r²SCAN+rVV10 run on PbTi3O7(001) with a LaVO4(001) overlayer finished: work of separation W_sep = 1.24 J m⁻², minimum interfacial distance = 1.93 angstrom, interface dipole = -0.739 eV